Relaxed structures from a DFT study of V on Pd's site at the 1/2⟨110⟩ edge dislocation in Pd (Fm-3m)

They can include metastable forms and reference structures, such as a clean host or a free molecule. Learned potentials proposed many of the starting structures, and made any amorphous part.

The defect in the dipole's cell (Pd743V), relaxed in PBEsol with the first 502 atoms held:
744
Lattice="42.7653 0 0 0.0709 26.8455 2.3746 0 0 9.4982" pbc="T T T"
Pd 19.952 1.072 0.744
Pd 17.099 1.223 0.717
Pd 2.759 1.301 0.702
Pd 5.615 1.403 0.681
Pd 8.49 1.445 0.675
Pd 11.375 1.429 0.677
Pd 14.242 1.353 0.69
Pd 17.703 7.836 0.699
Pd 22.799 0.926 0.769
Pd 15.075 7.994 0.783
Pd 4.701 8.055 0.832
Pd 12.482 8.064 0.921
Pd 9.889 8.043 1.013
Pd 7.291 8.064 0.969
Pd 15.761 3.484 1.424
Pd 4.111 3.552 1.403
Pd 7.01 3.616 1.367
Pd 9.948 3.619 1.358
Pd 12.875 3.589 1.381
Pd 21.464 3.19 1.493
Pd 18.623 3.336 1.463
Pd 21.853 9.876 1.502
Pd 19.187 10.027 1.525
Pd 24.655 16.544 1.531
Pd 27.312 16.476 1.466
Pd 16.535 10.191 1.566
Pd 3.267 10.27 1.586
Pd 5.924 10.349 1.65
Pd 13.882 10.313 1.624
Pd 22.004 16.691 1.582
Pd 40.577 16.795 1.613
Pd 0.483 16.94 1.633
Pd 19.348 16.853 1.617
Pd 16.674 16.993 1.633
Pd 3.171 17.056 1.639
Pd 5.872 17.128 1.643
Pd 11.281 17.143 1.644
Pd 13.982 17.092 1.639
Pd 8.577 17.154 1.645
Pd 11.226 10.348 1.686
Pd 8.577 10.352 1.699
Pd 8.475 5.786 1.98
Pd 11.438 5.781 2
Pd 14.426 5.729 2.107
Pd 5.493 5.775 2.059
Pd 28.671 18.769 2.139
Pd 31.27 18.771 2.126
Pd 20.17 5.457 2.229
Pd 17.334 5.599 2.187
Pd 2.546 5.68 2.16
Pd 33.861 18.747 2.239
Pd 22.97 5.331 2.259
Pd 23.247 12.076 2.317
Pd 20.579 12.222 2.337
Pd 26.081 18.765 2.265
Pd 4.317 26.004 2.342
Pd 12.827 26.043 2.337
Pd 7.152 26.075 2.332
Pd 9.99 26.089 2.332
Pd 17.918 12.384 2.362
Pd 1.894 12.47 2.375
Pd 15.253 12.525 2.39
Pd 4.564 12.58 2.404
Pd 7.238 12.622 2.434
Pd 9.909 12.623 2.443
Pd 12.581 12.602 2.422
Pd 36.459 18.837 2.372
Pd 23.479 18.884 2.389
Pd 20.831 19.043 2.447
Pd 39.099 18.989 2.442
Pd 4.473 19.346 2.444
Pd 15.414 19.299 2.449
Pd 7.209 19.397 2.438
Pd 9.945 19.406 2.438
Pd 12.681 19.374 2.441
Pd 27.077 25.413 2.45
Pd 24.215 25.512 2.43
Pd 21.361 25.654 2.402
Pd 41.402 25.748 2.385
Pd 18.509 25.806 2.376
Pd 1.48 25.888 2.362
Pd 15.665 25.943 2.352
Pd 41.786 19.131 2.461
Pd 18.136 19.185 2.457
Pd 1.74 19.254 2.455
Pd 9.933 1.444 3.05
Pd 21.734 7.62 3.048
Pd 21.376 0.997 3.132
Pd 18.526 1.148 3.105
Pd 1.333 1.235 3.09
Pd 15.671 1.293 3.078
Pd 4.186 1.359 3.065
Pd 7.05 1.432 3.051
Pd 12.811 1.399 3.056
Pd 19.036 7.759 3.056
Pd 16.382 7.917 3.107
Pd 3.401 8 3.143
Pd 24.613 14.282 3.111
Pd 21.947 14.417 3.14
Pd 24.219 0.863 3.154
Pd 13.777 8.047 3.224
Pd 19.286 14.579 3.166
Pd 0.533 14.671 3.181
Pd 16.62 14.729 3.186
Pd 3.207 14.797 3.197
Pd 13.942 14.833 3.203
Pd 5.89 14.87 3.212
Pd 8.575 14.893 3.223
Pd 11.259 14.882 3.219
Pd 3.027 21.535 3.233
Pd 16.91 21.475 3.249
Pd 5.805 21.612 3.218
Pd 8.577 21.646 3.212
Pd 11.348 21.633 3.215
Pd 14.124 21.575 3.226
Pd 5.997 8.076 3.279
Pd 22.554 21.204 3.323
Pd 37.345 21.156 3.336
Pd 19.713 21.346 3.279
Pd 40.196 21.293 3.289
Pd 0.238 21.423 3.258
Pd 8.589 8.047 3.383
Pd 11.187 8.053 3.356
Pd 25.473 21.079 3.41
Pd 34.409 21.052 3.43
Pd 28.462 21.038 3.511
Pd 31.424 21.034 3.52
Pd 8.476 3.621 3.733
Pd 11.417 3.611 3.74
Pd 17.194 3.412 3.819
Pd 2.674 3.493 3.799
Pd 14.322 3.546 3.776
Pd 5.555 3.595 3.758
Pd 22.878 3.124 3.88
Pd 20.046 3.261 3.853
Pd 23.193 9.812 3.871
Pd 20.518 9.949 3.886
Pd 17.86 10.109 3.918
Pd 1.941 10.2 3.935
Pd 25.983 16.498 3.874
Pd 23.329 16.611 3.933
Pd 4.595 10.321 3.991
Pd 12.553 10.34 4.032
Pd 15.209 10.262 3.968
Pd 20.678 16.774 3.976
Pd 18.014 16.927 4.001
Pd 41.91 16.87 4
Pd 1.825 17.003 4.012
Pd 15.33 17.049 4.011
Pd 4.52 17.098 4.015
Pd 7.224 17.146 4.019
Pd 12.632 17.124 4.016
Pd 9.929 17.153 4.02
Pd 21.264 23.466 4.046
Pd 18.42 23.614 4.015
Pd 41.49 23.557 4.024
Pd 1.553 23.69 3.998
Pd 15.594 23.741 3.99
Pd 4.367 23.796 3.978
Pd 12.782 23.831 3.973
Pd 7.174 23.86 3.968
Pd 9.977 23.872 3.967
Pd 9.901 10.349 4.076
Pd 7.252 10.355 4.055
Pd 27.017 23.224 4.127
Pd 29.948 23.201 4.147
Pd 32.884 23.208 4.133
Pd 24.128 23.321 4.086
Pd 35.778 23.281 4.095
Pd 38.644 23.414 4.054
Pd 6.989 5.788 4.382
Pd 9.954 5.783 4.352
Pd 12.933 5.767 4.423
Pd 4.006 5.738 4.491
Pd 15.892 5.67 4.529
Pd 29.97 18.778 4.488
Pd 32.567 18.753 4.546
Pd 21.572 5.391 4.62
Pd 18.758 5.527 4.585
Pd 27.376 18.756 4.569
Pd 21.912 12.145 4.7
Pd 19.249 12.303 4.723
Pd 24.784 18.811 4.709
Pd 35.158 18.776 4.685
Pd 42.824 25.82 4.747
Pd 17.086 25.878 4.738
Pd 2.899 25.951 4.726
Pd 5.735 26.046 4.71
Pd 14.246 25.999 4.718
Pd 8.571 26.089 4.706
Pd 11.409 26.073 4.708
Pd 3.228 12.533 4.763
Pd 16.587 12.46 4.75
Pd 5.901 12.609 4.794
Pd 8.574 12.625 4.817
Pd 11.244 12.617 4.81
Pd 13.917 12.572 4.78
Pd 37.772 18.913 4.79
Pd 22.162 18.965 4.8
Pd 19.489 19.117 4.83
Pd 40.437 19.062 4.831
Pd 0.378 19.195 4.834
Pd 16.778 19.246 4.829
Pd 3.105 19.305 4.824
Pd 14.048 19.342 4.819
Pd 5.841 19.377 4.815
Pd 8.577 19.406 4.812
Pd 11.313 19.395 4.813
Pd 25.645 25.455 4.817
Pd 22.787 25.58 4.791
Pd 19.934 25.73 4.764
Pd 5.615 1.403 5.43
Pd 8.49 1.445 5.424
Pd 11.375 1.429 5.426
Pd 14.242 1.353 5.44
Pd 20.381 7.686 5.423
Pd 17.703 7.836 5.448
Pd 22.799 0.926 5.518
Pd 19.952 1.072 5.493
Pd 17.099 1.223 5.466
Pd 2.759 1.301 5.452
Pd 15.075 7.994 5.532
Pd 23.279 14.343 5.501
Pd 20.617 14.498 5.528
Pd 4.701 8.055 5.581
Pd 1.869 14.739 5.564
Pd 17.954 14.658 5.551
Pd 4.548 14.841 5.579
Pd 15.282 14.788 5.569
Pd 7.233 14.886 5.593
Pd 9.917 14.891 5.597
Pd 12.601 14.864 5.586
Pd 18.308 21.413 5.638
Pd 41.603 21.359 5.647
Pd 1.634 21.482 5.619
Pd 15.515 21.529 5.611
Pd 4.417 21.579 5.599
Pd 7.191 21.635 5.588
Pd 9.963 21.645 5.587
Pd 12.735 21.609 5.594
Pd 7.291 8.064 5.718
Pd 12.482 8.064 5.67
Pd 24 21.135 5.733
Pd 35.89 21.095 5.75
Pd 38.778 21.224 5.683
Pd 21.126 21.276 5.673
Pd 9.889 8.043 5.763
Pd 26.969 21.048 5.843
Pd 29.944 21.037 5.902
Pd 32.912 21.034 5.86
Pd 7.01 3.616 6.116
Pd 9.948 3.619 6.107
Pd 12.875 3.589 6.13
Pd 21.464 3.19 6.242
Pd 18.623 3.336 6.212
Pd 15.761 3.484 6.173
Pd 4.111 3.552 6.153
Pd 27.312 16.476 6.215
Pd 21.853 9.876 6.251
Pd 19.187 10.027 6.274
Pd 16.535 10.191 6.316
Pd 3.267 10.27 6.336
Pd 24.655 16.544 6.28
Pd 22.004 16.691 6.331
Pd 5.771 23.834 6.346
Pd 8.575 23.873 6.341
Pd 11.379 23.858 6.343
Pd 5.924 10.349 6.399
Pd 11.226 10.348 6.435
Pd 13.882 10.313 6.373
Pd 8.577 10.352 6.448
Pd 40.577 16.795 6.362
Pd 0.483 16.94 6.382
Pd 19.348 16.853 6.366
Pd 16.674 16.993 6.382
Pd 3.171 17.056 6.388
Pd 5.872 17.128 6.392
Pd 11.281 17.143 6.393
Pd 13.982 17.092 6.388
Pd 8.577 17.154 6.395
Pd 37.213 23.344 6.448
Pd 22.693 23.391 6.439
Pd 19.839 23.541 6.404
Pd 40.069 23.486 6.413
Pd 0.141 23.626 6.385
Pd 2.961 23.748 6.362
Pd 17.005 23.681 6.376
Pd 14.187 23.792 6.355
Pd 28.478 23.206 6.516
Pd 31.42 23.2 6.519
Pd 34.336 23.234 6.49
Pd 25.568 23.262 6.482
Pd 8.475 5.786 6.729
Pd 11.438 5.781 6.749
Pd 5.493 5.775 6.808
Pd 17.334 5.599 6.937
Pd 2.546 5.68 6.909
Pd 14.426 5.729 6.856
Pd 28.671 18.769 6.888
Pd 31.27 18.771 6.875
Pd 22.97 5.331 7.008
Pd 20.17 5.457 6.978
Pd 33.861 18.747 6.988
Pd 26.081 18.765 7.015
Pd 23.247 12.076 7.066
Pd 20.579 12.222 7.086
Pd 17.918 12.384 7.111
Pd 1.894 12.47 7.124
Pd 15.253 12.525 7.139
Pd 36.459 18.837 7.121
Pd 23.479 18.884 7.138
Pd 41.402 25.748 7.134
Pd 18.509 25.806 7.125
Pd 1.48 25.888 7.111
Pd 15.665 25.943 7.102
Pd 4.317 26.004 7.091
Pd 12.827 26.043 7.086
Pd 7.152 26.075 7.082
Pd 9.99 26.089 7.081
Pd 4.564 12.58 7.153
Pd 7.238 12.622 7.183
Pd 9.909 12.623 7.192
Pd 12.581 12.602 7.171
Pd 20.831 19.043 7.196
Pd 39.099 18.989 7.191
Pd 41.786 19.131 7.21
Pd 18.136 19.185 7.206
Pd 1.74 19.254 7.204
Pd 4.473 19.346 7.193
Pd 15.414 19.299 7.198
Pd 7.209 19.397 7.187
Pd 9.945 19.406 7.187
Pd 12.681 19.374 7.19
Pd 27.077 25.413 7.199
Pd 24.215 25.512 7.179
Pd 21.361 25.654 7.152
Pd 1.333 1.235 7.839
Pd 15.671 1.293 7.827
Pd 4.186 1.359 7.814
Pd 7.05 1.432 7.799
Pd 9.933 1.444 7.799
Pd 12.811 1.399 7.805
Pd 21.734 7.62 7.797
Pd 19.036 7.759 7.804
Pd 24.219 0.863 7.903
Pd 21.376 0.997 7.88
Pd 18.526 1.148 7.854
Pd 16.382 7.917 7.856
Pd 3.401 8 7.892
Pd 24.613 14.282 7.861
Pd 21.947 14.417 7.889
Pd 19.286 14.579 7.915
Pd 0.533 14.671 7.93
Pd 16.62 14.729 7.935
Pd 3.207 14.797 7.946
Pd 13.777 8.047 7.973
Pd 5.997 8.076 8.028
Pd 13.942 14.833 7.953
Pd 5.89 14.87 7.961
Pd 8.575 14.893 7.972
Pd 11.259 14.883 7.968
Pd 19.713 21.346 8.029
Pd 40.196 21.293 8.038
Pd 0.238 21.423 8.007
Pd 3.027 21.535 7.982
Pd 16.91 21.475 7.998
Pd 5.805 21.612 7.967
Pd 8.577 21.646 7.961
Pd 11.348 21.633 7.964
Pd 14.124 21.575 7.975
Pd 8.589 8.047 8.132
Pd 11.187 8.053 8.105
Pd 22.554 21.204 8.073
Pd 37.345 21.156 8.085
Pd 25.473 21.079 8.159
Pd 34.409 21.052 8.179
Pd 28.462 21.038 8.261
Pd 31.423 21.034 8.269
Pd 2.674 3.493 8.548
Pd 14.322 3.546 8.525
Pd 5.555 3.595 8.507
Pd 8.476 3.621 8.482
Pd 11.417 3.611 8.489
Pd 22.878 3.124 8.629
Pd 20.046 3.261 8.602
Pd 17.194 3.412 8.568
Pd 23.193 9.812 8.62
Pd 20.518 9.949 8.635
Pd 25.983 16.498 8.622
Pd 17.86 10.109 8.667
Pd 1.941 10.2 8.684
Pd 4.595 10.321 8.74
Pd 15.209 10.262 8.717
Pd 23.329 16.611 8.682
Pd 20.678 16.774 8.725
Pd 18.014 16.927 8.75
Pd 41.91 16.87 8.749
Pd 1.553 23.69 8.748
Pd 15.594 23.741 8.739
Pd 4.367 23.796 8.727
Pd 12.782 23.831 8.722
Pd 7.174 23.86 8.717
Pd 9.977 23.872 8.716
Pd 9.901 10.349 8.825
Pd 12.553 10.34 8.781
Pd 7.252 10.355 8.804
Pd 1.825 17.003 8.761
Pd 15.33 17.049 8.76
Pd 4.52 17.098 8.764
Pd 7.224 17.146 8.768
Pd 12.632 17.124 8.765
Pd 9.929 17.153 8.769
Pd 24.128 23.321 8.835
Pd 35.778 23.281 8.844
Pd 38.644 23.414 8.804
Pd 21.264 23.466 8.795
Pd 18.42 23.614 8.764
Pd 41.49 23.557 8.773
Pd 27.017 23.224 8.877
Pd 29.948 23.201 8.896
Pd 32.884 23.208 8.882
Pd 6.989 5.788 9.131
Pd 9.954 5.783 9.101
Pd 4.006 5.738 9.24
Pd 12.933 5.767 9.172
Pd 29.97 18.778 9.237
Pd 18.758 5.527 9.334
Pd 15.892 5.67 9.278
Pd 27.376 18.756 9.318
Pd 32.567 18.753 9.295
Pd 21.572 5.391 9.368
Pd 21.912 12.145 9.449
Pd 35.158 18.776 9.434
Pd 19.249 12.303 9.472
Pd 3.228 12.533 9.512
Pd 16.587 12.46 9.499
Pd 5.901 12.609 9.543
Pd 13.917 12.572 9.529
Pd 24.784 18.811 9.458
Pd 37.772 18.913 9.539
Pd 22.162 18.965 9.549
Pd 22.787 25.58 9.54
Pd 19.934 25.73 9.513
Pd 42.824 25.82 9.496
Pd 17.086 25.878 9.487
Pd 2.899 25.951 9.474
Pd 5.735 26.046 9.459
Pd 14.246 25.999 9.467
Pd 8.571 26.089 9.455
Pd 11.409 26.073 9.457
Pd 8.574 12.625 9.566
Pd 11.244 12.617 9.559
Pd 19.489 19.117 9.579
Pd 40.437 19.062 9.58
Pd 0.378 19.195 9.583
Pd 16.778 19.246 9.578
Pd 3.105 19.305 9.573
Pd 14.048 19.342 9.568
Pd 5.841 19.377 9.564
Pd 8.577 19.406 9.561
Pd 11.313 19.395 9.562
Pd 25.645 25.455 9.565
Pd 20.381 7.686 10.172
Pd 23.279 14.343 10.25
Pd 20.617 14.498 10.277
Pd 1.869 14.739 10.313
Pd 17.954 14.658 10.3
Pd 4.548 14.841 10.328
Pd 15.282 14.788 10.318
Pd 7.233 14.886 10.342
Pd 9.917 14.891 10.346
Pd 12.601 14.864 10.335
Pd 4.417 21.579 10.348
Pd 7.191 21.635 10.337
Pd 9.963 21.645 10.336
Pd 12.735 21.609 10.343
Pd 38.778 21.224 10.432
Pd 21.126 21.276 10.422
Pd 18.308 21.413 10.386
Pd 41.603 21.359 10.396
Pd 1.634 21.482 10.368
Pd 15.515 21.529 10.36
Pd 24 21.135 10.482
Pd 35.89 21.095 10.499
Pd 26.969 21.048 10.592
Pd 32.912 21.034 10.609
Pd 29.944 21.037 10.651
Pd 0.141 23.626 11.134
Pd 2.961 23.748 11.111
Pd 17.005 23.681 11.125
Pd 5.771 23.834 11.095
Pd 14.187 23.792 11.104
Pd 8.575 23.873 11.09
Pd 11.379 23.858 11.092
Pd 34.336 23.234 11.239
Pd 25.568 23.262 11.231
Pd 37.213 23.344 11.197
Pd 22.693 23.391 11.188
Pd 19.839 23.541 11.153
Pd 40.069 23.486 11.162
Pd 28.478 23.206 11.265
Pd 31.42 23.2 11.267
Pd 42.672 1.165 0.729
Pd 28.568 7.422 0.691
Pd 31.304 7.417 0.693
Pd 25.83 7.469 0.686
Pd 34.033 7.451 0.688
Pd 36.761 7.528 0.678
Pd 23.096 7.559 0.677
Pd 2.089 7.926 0.721
Pd 28.477 0.743 0.796
Pd 31.314 0.733 0.796
Pd 25.64 0.81 0.789
Pd 34.15 0.781 0.792
Pd 36.985 0.884 0.774
Pd 39.825 1.019 0.753
Pd 1.241 3.425 1.445
Pd 29.909 2.949 1.539
Pd 27.105 2.984 1.534
Pd 32.708 2.967 1.527
Pd 35.514 3.036 1.515
Pd 24.29 3.067 1.518
Pd 38.325 3.147 1.505
Pd 41.155 3.283 1.478
Pd 27.24 9.689 1.485
Pd 29.943 9.666 1.482
Pd 32.647 9.673 1.5
Pd 35.348 9.726 1.503
Pd 24.54 9.758 1.492
Pd 38.041 9.831 1.489
Pd 40.719 9.966 1.503
Pd 0.614 10.121 1.537
Pd 35.27 16.509 1.519
Pd 37.922 16.638 1.573
Pd 39.631 5.417 2.248
Pd 42.448 5.545 2.212
Pd 25.759 5.237 2.281
Pd 28.54 5.188 2.295
Pd 31.314 5.184 2.294
Pd 34.074 5.217 2.268
Pd 36.839 5.305 2.271
Pd 28.609 11.934 2.283
Pd 31.292 11.929 2.283
Pd 33.978 11.949 2.3
Pd 25.926 11.977 2.299
Pd 36.661 12.037 2.308
Pd 39.332 12.166 2.322
Pd 41.996 12.319 2.347
Pd 35.701 25.474 2.435
Pd 38.553 25.602 2.409
Pd 29.957 25.374 2.453
Pd 32.839 25.394 2.451
Pd 40.845 7.707 3.044
Pd 38.406 0.947 3.138
Pd 41.248 1.092 3.115
Pd 27.197 7.441 3.066
Pd 29.94 7.418 3.075
Pd 32.692 7.429 3.109
Pd 24.46 7.509 3.056
Pd 35.375 7.484 3.1
Pd 38.121 7.584 3.056
Pd 0.766 7.849 3.064
Pd 27.286 14.212 3.079
Pd 29.958 14.196 3.06
Pd 32.629 14.195 3.074
Pd 35.302 14.245 3.104
Pd 37.971 14.366 3.131
Pd 29.894 0.729 3.171
Pd 27.058 0.77 3.168
Pd 32.732 0.755 3.169
Pd 35.567 0.832 3.158
Pd 40.634 14.518 3.158
Pd 42.579 3.353 3.836
Pd 28.639 16.47 3.814
Pd 31.288 16.465 3.807
Pd 25.698 3.019 3.901
Pd 28.508 2.96 3.912
Pd 31.313 2.958 3.91
Pd 34.11 3.009 3.898
Pd 36.913 3.094 3.887
Pd 39.737 3.213 3.866
Pd 25.887 9.718 3.864
Pd 28.588 9.675 3.859
Pd 31.289 9.671 3.858
Pd 33.998 9.652 3.896
Pd 36.702 9.779 3.864
Pd 39.386 9.898 3.87
Pd 42.053 10.043 3.893
Pd 33.941 16.473 3.861
Pd 36.597 16.564 3.922
Pd 39.248 16.717 3.97
Pd 24.364 5.279 4.645
Pd 38.23 5.357 4.635
Pd 41.039 5.479 4.604
Pd 1.108 5.613 4.563
Pd 27.147 5.206 4.663
Pd 29.93 5.18 4.671
Pd 32.718 5.237 4.674
Pd 35.428 5.297 4.664
Pd 29.95 11.928 4.656
Pd 32.636 11.92 4.665
Pd 24.585 12.019 4.683
Pd 27.267 11.95 4.665
Pd 35.319 11.973 4.678
Pd 37.998 12.096 4.69
Pd 40.665 12.242 4.71
Pd 0.562 12.397 4.736
Pd 28.514 25.386 4.827
Pd 31.4 25.377 4.828
Pd 34.272 25.427 4.821
Pd 37.127 25.534 4.797
Pd 39.979 25.674 4.771
Pd 28.57 7.422 5.44
Pd 31.352 7.417 5.441
Pd 25.823 7.469 5.435
V 34.032 7.452 5.44
Pd 36.713 7.526 5.429
Pd 23.094 7.56 5.426
Pd 39.485 7.64 5.417
Pd 42.198 7.775 5.423
Pd 28.623 14.201 5.441
Pd 31.293 14.19 5.438
Pd 28.476 0.742 5.545
Pd 31.315 0.738 5.545
Pd 25.639 0.81 5.537
Pd 34.149 0.793 5.538
Pd 36.984 0.888 5.523
Pd 39.826 1.018 5.501
Pd 42.673 1.164 5.477
Pd 2.091 7.926 5.47
Pd 25.949 14.238 5.47
Pd 33.965 14.205 5.463
Pd 36.638 14.296 5.493
Pd 39.302 14.441 5.52
Pd 41.965 14.596 5.545
Pd 38.33 3.144 6.25
Pd 41.159 3.28 6.225
Pd 1.242 3.425 6.193
Pd 32.669 9.632 6.225
Pd 27.24 9.689 6.234
Pd 29.951 9.661 6.229
Pd 35.328 9.687 6.228
Pd 24.539 9.759 6.242
Pd 38.033 9.827 6.237
Pd 29.964 16.47 6.176
Pd 32.614 16.461 6.203
Pd 29.905 2.946 6.285
Pd 27.101 2.982 6.281
Pd 32.71 2.98 6.279
Pd 35.512 3.049 6.268
Pd 24.289 3.066 6.266
Pd 40.718 9.966 6.252
Pd 0.615 10.122 6.287
Pd 35.27 16.505 6.267
Pd 37.922 16.638 6.322
Pd 25.755 5.236 7.029
Pd 28.531 5.183 7.039
Pd 31.298 5.174 7.04
Pd 34.073 5.26 6.998
Pd 36.856 5.295 7.017
Pd 39.641 5.412 6.991
Pd 42.452 5.545 6.96
Pd 28.612 11.933 7.032
Pd 31.296 11.919 7.032
Pd 33.978 11.937 7.045
Pd 25.927 11.977 7.048
Pd 36.656 12.028 7.057
Pd 39.329 12.165 7.072
Pd 41.995 12.319 7.096
Pd 29.958 25.375 7.203
Pd 32.84 25.397 7.201
Pd 35.7 25.477 7.185
Pd 38.553 25.603 7.158
Pd 27.197 7.439 7.81
Pd 29.939 7.41 7.807
Pd 32.69 7.427 7.773
Pd 24.46 7.509 7.806
Pd 35.375 7.482 7.765
Pd 38.123 7.576 7.788
Pd 40.845 7.704 7.789
Pd 0.766 7.849 7.814
Pd 27.286 14.212 7.828
Pd 29.957 14.197 7.81
Pd 32.629 14.194 7.821
Pd 29.895 0.73 7.92
Pd 27.058 0.769 7.917
Pd 32.733 0.755 7.917
Pd 35.566 0.832 7.906
Pd 38.405 0.948 7.887
Pd 41.248 1.091 7.864
Pd 35.302 14.244 7.851
Pd 37.972 14.367 7.881
Pd 40.634 14.518 7.907
Pd 34.11 3.001 8.645
Pd 36.921 3.086 8.635
Pd 39.74 3.211 8.614
Pd 42.579 3.353 8.586
Pd 25.89 9.717 8.612
Pd 28.597 9.67 8.604
Pd 31.303 9.661 8.606
Pd 33.999 9.697 8.625
Pd 36.689 9.768 8.611
Pd 39.377 9.892 8.615
Pd 42.049 10.042 8.641
Pd 28.639 16.471 8.563
Pd 31.288 16.467 8.556
Pd 33.941 16.474 8.608
Pd 31.306 2.95 8.658
Pd 25.697 3.019 8.651
Pd 28.505 2.958 8.661
Pd 36.597 16.565 8.671
Pd 39.248 16.717 8.719
Pd 1.106 5.613 9.314
Pd 27.147 5.205 9.412
Pd 29.919 5.176 9.418
Pd 32.689 5.197 9.397
Pd 24.366 5.279 9.395
Pd 35.46 5.258 9.385
Pd 38.241 5.354 9.382
Pd 41.039 5.478 9.353
Pd 27.27 11.948 9.413
Pd 29.953 11.927 9.403
Pd 32.636 11.935 9.416
Pd 24.586 12.018 9.431
Pd 35.319 11.986 9.429
Pd 37.995 12.095 9.437
Pd 40.663 12.24 9.457
Pd 0.561 12.396 9.484
Pd 37.127 25.536 9.546
Pd 39.978 25.674 9.52
Pd 28.515 25.386 9.576
Pd 31.401 25.379 9.576
Pd 34.272 25.43 9.568
Pd 39.487 7.64 10.167
Pd 42.192 7.775 10.172
Pd 25.95 14.238 10.219
Pd 28.623 14.2 10.19
Pd 31.293 14.196 10.186
Pd 33.966 14.219 10.21
Pd 36.638 14.301 10.241
Pd 39.303 14.44 10.268
Pd 41.965 14.596 10.294
Pd 29.963 16.471 10.925
Pd 32.613 16.465 10.953
